Computed values

YAl$_3$N$_4$ (space group Cm, monoclinic), Rh$_{\mathrm{Al}}$, chemically ordered alloy, 2a site, 4 N neighbors, mean bond length 1.95 Å by r2SCAN → Bader charge of the Rh atom (defect charge +2) 0.46 e, Bader charge of the Rh atom (defect charge +1) 0.93 e
luzonite Ga3AlAs4 (space group P-43m), Rh on Ga's site, an ordered alloy by r2SCAN → Bader charge of the Rh atom (defect charge +2) -0.04 e, Bader charge of the Rh atom (defect charge +1) -0.03 e, Bader charge of the Rh atom (defect charge -2) -0.14 e